Calculated properties

[PBE] Ba2FeUO6 (Fm-3m): calculated E_g = 0.00 eV
[r2SCAN+U] Rb4NiPd3F12 (R-3m): formation energy from the elements = -2.28 eV/atom
[PBE] Na2PtSb2 (Cmcm), no spin: mass density = 5.98 g/cm³, cohesive energy (E_coh) = 3.01 eV/atom, total density of states (TDOS) at E_F = 0.41 per eV per atom
[HSE06] MnO2 (Pa-3): HSE06 band gap = 3.47 eV; vs lab value: MnO2 (β, P42/mnm): band gap 0.26 eV
[PBEsol] Li4SnS4 (I222): magnetic moment = 0.00 Bohr magnetons per atom
[r2SCAN] SrGaBO4 (I-4): magnetic moment = 0.00 Bohr magnetons per atom
[r2SCAN+rVV10] SrThZn4Ge4 (P4/mmm): magnetic moment = 0.00 Bohr magnetons per atom
[r2SCAN+U] BaCaTi2O5 (P4/mmm): mass density = 5.07 g/cm³, total density of states (TDOS) at E_F = 0.182 per eV per atom